Crystal  Symmetry  System  Theory  Remark  Elastic Debye temperature [K]
o-zirconium(IV) nitride  -  -  DFT (PBEsol)  -  561.0
Na2MgGeS4  I-42m  -  BLYP+D3  -  263.9
Na2GeMoN4  I-4, tetragonal  -  HSE06 hybrid DFT  -  459.9
Rb2CdPb  Cmcm  on the lattice of Cs2CdPb  r2SCAN meta-GGA  -  91.36
Co2BeSi  P4/mmm, tetragonal  -  vdW-DF2  -  588.3
HfRh2Cu  P4/mmm  -  r2SCAN meta-GGA  -  362.6
CuIrHf  Cmcm, orthorhombic  -  DFT (PBEsol)  -  291.8
Ni7Pt5  C222, orthorhombic  -  MEAM (force field)  -  322.1
B6Bi  R-3m, rhombohedral  -  DFT (PBEsol)  -  667.8
Be4Cd2Se3Te3  P3m1, trigonal  -  DFT (PBEsol)  -  267.0
NiPt2Hf3Ge3  P3m1, trigonal  -  DFT (PBEsol)  -  303.3
Cu3In2  C2/m  -  PET-OMAD-S (machine-learned potential)  -  261.5
Mo3Ru3AgAl  Pmm2  -  r2SCAN meta-GGA  -  346.0
CdGa2SiAs4  I-42m  -  r2SCAN meta-GGA  -  326.3
SnFe2Mn  P4/mmm, tetragonal  -  SevenNet-0 (machine-learned potential)  doubtful: it relaxed to a cell whose proportions differ from the given one's by over 8%  187.4
Mg2AsBiO6  R3, rhombohedral  -  DFT (PBEsol)  -  483.4
MgZn3SeTe3  R3m  -  DFT (PBEsol)  -  223.1
Al7P6Sb  Cm, monoclinic  -  PET-OMAD-S (machine-learned potential)  -  451.6
Al2Ru3B2  Cmmm, orthorhombic  -  r2SCAN meta-GGA  -  566.1
AlInB2As4  I-42m, tetragonal  -  DFT (PBEsol)  -  402.5
Al4Pt2W  R-3m, rhombohedral  -  DFT (PBEsol)  -  353.8
Ti2HfGeO8  Cmmm, orthorhombic  -  DFT (PBEsol)  -  645.0
ThTeF2  Pmmn, orthorhombic  -  r2SCAN meta-GGA  -  274.6
Na2InBiBr6  R3  -  DFT (PBEsol)  -  112.2